DFT results

hybrid DFT (HSE06) gives P on Si's site in Ag2BeSiSe4 (I-4) a transition level ε(0/+) measured from the VBM of 1.61 eV, a transition level ε(0/+) measured down from the CBM of 0.83 eV, a transition level ε(-/0) measured from the VBM of 1.85 eV and a transition level ε(-/0) measured down from the CBM of 0.59 eV.
PBE0 gives Ga on Hf's site next to Ga on Hf's site in HfZrO4 (Pc) (an ordered alloy) (remark: some electrons of Ga_Hf–Ga_Hf(-4) may be the host's own; some electrons of Ga_Hf(-3) may be the host's own; the host may rearrange around Ga_Hf(-3)) an E$_{bind}$ for $\mathrm{Ga_{Hf}}$ (q = -3) + $\mathrm{Ga_{Hf}}$ (q = -1) -> ($\mathrm{Ga_{Hf}}$–$\mathrm{Ga_{Hf}}$) (q = -4) (energy released on pairing) of 0.06 eV.
r²SCAN+rVV10 with HSE06 band edges gives Sc on Hf's site in HfI4 (C2/c) (remark: further charges may be stable) a 0–0 transition energy for electron capture starting from charge state 0 of 1.68 eV, a lattice reorganization energy λ (e⁻ capture, initial q = 0) of 0.75 eV, an average phonon energy for electron capture in charge state 0 of 16 meV, a lower bound on the HR factor for electron capture at charge 0 of 48.3, a configuration-coordinate crossing-point barrier for electron capture by the 0 charge state of 0.29 eV and an emission peak energy for radiative electron capture in charge state 0 of 0.93 eV.
DFT (r2SCAN) predicts that the (111) surface plane of Fe$_{2}$VGa (Fm$\bar{3}$m) (terminated by Fe over Ga) has an E$_{vac}$ − E$_{F}$ of 3.69 eV.
hybrid DFT (HSE06) gives the (100) surface plane of FeSnF$_{4}$ (P$\bar{1}$) (terminated by F over Fe, from the bulk band edges) an electron affinity (EA) of 2.51 eV.
DFT (r2SCAN) predicts that the (111) surface plane of Ti$_{6}$ZnBi (Pm$\bar{3}$) (terminated by a half layer of Zn over 3 Ti) has an isotropic surface stress f (tensile positive) of 0.3 N/m.
r²SCAN+rVV10 gives the (11-1) surface of Ba3Al2Se6 (C2/c) (ending in Se over Ba) a surface relaxation Δz of the outer Se atoms (relative to the slab center, outward positive) of 0.07 Å.
DFT (r2SCAN) predicts that the (30$\bar{1}$) surface plane of Cd$_{2}$OS (Cm) (terminated by Cd over CdO$_{2}$S$_{2}$ and, on the other side, terminated by 2 Cd over CdO$_{2}$S$_{2}$) has a surface energy γ̄ (mean of top and bottom surfaces) of 0.64 J m⁻², a filled surface-state position with respect to the VB maximum of 0.24 eV and a mean direction-averaged surface stress (tensile positive) of 0.0 N/m.
r²SCAN with HSE06 band edges gives a $\mathrm{V_{Sb}}$ center in Ba$_{2}$NdSbO$_{6}$ (R$\bar{3}$) (remark: further charges may be stable; 4f levels left out) a transition level ε(5-/3-) measured from the VBM of 2.57 eV and a transition level ε(5-/3-) measured down from the CBM of 3.15 eV.
hybrid DFT (HSE06) gives the ($\mathrm{Mo_{W}}$–$\mathrm{V_{W}}$) defect complex in tungstenite (WS$_{2}$) (P6$_{3}$/mmc) an E$_{bind}$ for p-type limit, E$_{F}$ = E$_{v}$ (energy released on pairing) of -0.10 eV, an E$_{bind}$ for E$_{F}$ = E$_{v}$ + E$_{g}$/2 (energy released on pairing) of -0.02 eV and an E$_{bind}$ for neutral defects (energy released on pairing) of -0.10 eV.
r²SCAN+rVV10 gives a self-trapped hole in SrPTe3 (P21/c) (remark: no self-trapped carrier was found) an energy gain of the trapped state over the delocalized state of 0.00 eV.
r²SCAN with HSE06 band edges gives a $\mathrm{Pm_{Y}}$ center in YScO$_{3}$ (Ibca) (at (0, 0.25, 0.04) on a 8e lattice site) (remark: further charges may be stable; 4f levels left out) a transition level ε(-/0) measured from the VBM of 5.18 eV, a transition level ε(-/0) measured down from the CBM of 0.43 eV, a transition level ε(2-/-) measured from the VBM of 5.25 eV and a transition level ε(2-/-) measured down from the CBM of 0.37 eV.
DFT (r2SCAN) gives the (100) surface plane of MoAl$_{12}$ (Im$\bar{3}$) (terminated by 4 Al over MoAl$_{4}$) a surface relaxation Δz of the outer Al atoms (relative to the slab center, outward positive) of -0.21 Å.
r²SCAN with HSE06 band edges gives a $\mathrm{v_{V}}$ center in half-Heusler VRuSb (F$\bar{4}$3m) (optimal growth conditions for forming the defect) a defect formation energy of the +3 charge state for E$_{F}$ at the valence band edge of 1.98 eV, a defect formation energy of the +2 charge state for E$_{F}$ at the valence band edge of 1.65 eV, a defect formation energy of the +1 charge state for E$_{F}$ at the valence band edge of 1.39 eV, a defect formation energy of the 0 charge state for E$_{F}$ at the valence band edge of 2.13 eV, a defect formation energy of the -1 charge state for E$_{F}$ at the valence band edge of 2.80 eV and a defect formation energy of the -2 charge state for E$_{F}$ at the valence band edge of 3.39 eV.
r²SCAN with HSE06 band edges gives a $\mathrm{Al_{Mg}}$ center in CuMg$_{2}$GaS$_{4}$ (I$\bar{4}$2m) (optimal growth conditions for forming the defect) (remark: further charges may be stable) a defect formation energy of the +1 charge state for E$_{F}$ at the valence band edge of -1.39 eV and a defect formation energy of the -1 charge state for E$_{F}$ at the valence band edge of 4.17 eV.
r²SCAN+rVV10 gives the (001) surface plane of CsI$_{4}$ (P2$_{1}$/c) (terminated by CsI over I) a surface relaxation Δz of the outer I atoms (relative to the slab center, outward positive) of 0.10 Å and a surface relaxation Δz of the outer Cs atoms (relative to the slab center, outward positive) of -0.22 Å.
r²SCAN+rVV10 gives the (001) surface of Ba3Cu2As4 (C2/m) (ending in As over Ba) an isotropic surface stress f (tensile positive) of 0.8 N/m.
DFT (r2SCAN) predicts that a $\mathrm{V_{O}}$ (q = 0) center in KSb(PO$_{4}$)$_{2}$ (R$\bar{3}$) (18f site at (0.02, 0.38, 0.88), O-rich conditions) has a formation enthalpy of 3.71 eV.
PBE0 predicts that the ($\mathrm{Y_{Al}}$–$\mathrm{V_{Al}}$) defect complex in α-Al$_{2}$O$_{3}$ (remark: Y_Al–v_Al(+2) can rearrange into a lower defect; the host may rearrange around Y_Al–v_Al(+2); Y_Al–v_Al can rearrange into a lower defect; v_Al(+2) can rearrange into a lower defect; the host may rearrange around v_Al(+2); v_Al can rearrange into a lower defect) has an E$_{bind}$ for $\mathrm{Y_{Al}}$ (q = 0) + $\mathrm{V_{Al}}$ (q = +2) -> ($\mathrm{Y_{Al}}$–$\mathrm{V_{Al}}$) (q = +2) (energy released on pairing) of 0.87 eV.
r²SCAN+rVV10 gives the (010) surface plane of K$_{2}$PdP$_{2}$ (Cmcm) (terminated by K over 2 P, from the bulk band edges) (remark: The ionisation energy lies outside the usual range, so it may be wrong) an electron affinity (EA) of 0.65 eV.
DFT (r2SCAN) predicts that a random alloy of Cu2V1.5As0.5O7 (C2/c) has a heat of formation of -1.69 eV per atom.
hybrid DFT (HSE06) gives the (101) surface plane of Ca$_{2}$MnO$_{4}$ (I4/mmm) (terminated by a half layer of O over Ca, from the bulk band edges) an IP of 5.84 eV.
hybrid DFT (HSE06) gives a randomly substituted solid solution of Cu$_{2}$CdSnTe$_{3}$Se (I$\bar{4}$2m) a calculated energy gap including spin-orbit interaction of 0.49 eV and a calculated band-gap bowing of 0.26 eV.
DFT (r2SCAN) gives a neutral Pd vacancy in Pd7Se4 (P21212) (site 2a at 0 0 0.18, Pd-rich) a formation enthalpy of 0.40 eV.